Calculated properties

We ran r²SCAN on a Cu interstitial defect in amorphous O75W25 (site-averaged, E_F at VBM, μ_Cu from fcc Cu) (remark: the same calculation in HSE06 failed its lab check; a learned potential made the glass) and found that its E_f (q = +3) is -4.19 eV.
When MoNi4Pt3 (I4/mmm, no. 139) is calculated with r²SCAN, the average nickel spin moment with its induced spin polarisation included is 0.54 Bohr magnetons.
We ran HSE06 + spin-orbit coupling on AsBiSe3 (P21/m, no. 11) and found that its S_undoped(300 K) with DOS scattering is -1022 μV K⁻¹.
We ran r2SCAN + spin-orbit coupling on O3SrTc (Imma, no. 74) and found that its Tc orbital moment for magnetization along the a axis is -0.039 Bohr magnetons and its orbital moment μ_L of Tc for b-axis magnetisation is -0.038 Bohr magnetons.
When Cs2MnPo2 (Ibam, no. 72) is calculated with r²SCAN, the lowest magnon velocity is 0.36 km s⁻¹.
When MgPtZn4 (P6/mmm, no. 191) is calculated with r²SCAN, the main component V_zz of the EFG tensor at Pt is 5.44 ×10²¹ V/m² and the quadrupole asymmetry parameter for platinum is 0.10.
We ran HSE06 + spin-orbit coupling on an In0.125Al0.875As0.5Sb0.5/Al0.75Ga0.25As0.5625Sb0.4375 heterostructure, strained to InP (001) and found that its barrier height for electrons going from In0.125Al0.875As0.5Sb0.5 to Al0.75Ga0.25As0.5625Sb0.4375 is 0.061 eV.
We ran r²SCAN on C3FeN3Sr3 (P-3, no. 147) and found that its E_hull is 0.0 meV atom⁻¹, its energy of cohesion is 5.37 eV per atom and its crystallographic density D_x is 3.71 g/cm3.
When F-terminated diamond(111) contacted by Sc5Si3 is calculated with r²SCAN, the interface energy E_int is -5.12 J m⁻².
When Fe3GaPt4 (Pmmm, no. 47) is calculated with r2SCAN + spin-orbit coupling, the orbital moment μ_L of Ga for b-axis magnetisation is -0.003 Bohr magnetons and the Ga orbital moment for magnetization along the a axis is -0.001 Bohr magnetons.
We ran r²SCAN on IrLaO6Sb (P312, no. 149) and found that its Ir-site μ_spin magnitude (incl. SOC) is 0.26 Bohr magnetons and its total spin magnetic moment with spin-orbit coupling is 0.55 μB per formula unit.
We ran r²SCAN on CCr2V (Cmcm, no. 63) and found that its lowest unscreened intraband plasma energy over electric-field directions is 2.87 eV, its lowest plasmon excitation energy is 11.89 eV and its bandwidth of hyperbolic dispersion is 0.00 eV.
When the 197Au Mössbauer spectrum of CaYAuSi3 (Fmmm) is calculated with r²SCAN, the quadrupole splitting (QS) at the Au site is 1.58 mm/s, the main component V_zz of the EFG tensor at Au is 14.9 ×10²¹ V/m² and the quadrupole asymmetry parameter for gold is 0.12.
We ran r2SCAN + spin-orbit coupling on Co2Ni2Pt (C2/m) and found that its orbital moment μ_L of Ni for b-axis magnetisation is 0.038 Bohr magnetons, its orbital moment μ_L of Pt for b-axis magnetisation is 0.107 Bohr magnetons and its m_orb(Ni) for M ∥ [0.53 0 1] is 0.031 Bohr magnetons.
We ran r²SCAN on AlTi on amorphous SiO2 (remark: a learned potential made the glass) and found that its ideal work of separation with unrelaxed surfaces is 1.198 J m⁻².
When O9P3Sb (C2221, no. 20) is calculated with r²SCAN, the electron polaron coupling constant α is 6.93.
We ran HSE on a C interstitial defect in amorphous O66.67Ge33.33 (site-to-site average) (remark: this method failed its lab check; a learned potential made the glass) and found that its ε(+2/0) − E_v is 2.91 eV and its E_c − ε(+2/0) is 2.31 eV.
We ran r2SCAN + spin-orbit coupling on CsGdS2 (R-3m) and found that its m_orb(Gd) for M ∥ [0.12 0.24 1] is 0.018 Bohr magnetons and its Gd orbital moment for magnetization along the a axis is 0.017 Bohr magnetons.
When Ag2Ga2S3Se (C2, no. 5) is calculated with GW (G0W0@r2SCAN), the calculated minimum vertical gap between the valence and conduction bands is 2.32 eV, the calculated E_g^SOC is 2.31 eV and the calculated direct gap E_g,dir with spin-orbit coupling included is 2.31 eV.
When Cu2FePt6 (P42/mnm, no. 136) is calculated with r2SCAN + spin-orbit coupling, the local orbital moment on Fe for spin quantisation along the c axis is 0.080 Bohr magnetons and the μ_orb of Fe (spins ∥ [110]) is 0.066 Bohr magnetons.
When a N substitutional in diamond cubic silicon is calculated with HSE, the 0–0 transition energy for electron capture starting from charge state +1 is 0.81 eV, the structural relaxation energy after a defect of charge +1 captures an electron is 0.29 eV, the mean phonon energy of the q → q − 1 electron-capture transition with q = +1 is 20 meV, the lower-bound Huang-Rhys factor for capture of an electron by the defect with charge +1 is 15.0, the classical NMP barrier (e⁻ capture, initial charge state +1) is 0.23 eV and the peak photon energy emitted if electron capture by the +1 charge state is radiative is 0.52 eV.
When AgBIr (Fdd2, no. 43) is calculated with r²SCAN, the main component V_zz of the EFG tensor at Ir is 9.50 ×10²¹ V/m², the quadrupole asymmetry parameter for iridium is 0.14, the absolute value of eQV_zz/h at the iridium nucleus is 188 MHz and the highest pure quadrupole resonance frequency of iridium is 94.1 MHz.
We ran r2SCAN+rVV10 on C6N6O3 (P63/m, no. 176) and found that its C RMS displacement per axis at 298 K is 0.159 Å, its O RMS displacement per axis at 298 K is 0.176 Å and its N RMS displacement per axis at 298 K is 0.187 Å.
When Au2Pd5V (I4/mmm, no. 139) is calculated with r²SCAN, the absolute value of eQV_zz/h at the gold nucleus is 32.8 MHz and the highest pure quadrupole resonance frequency of gold is 16.4 MHz.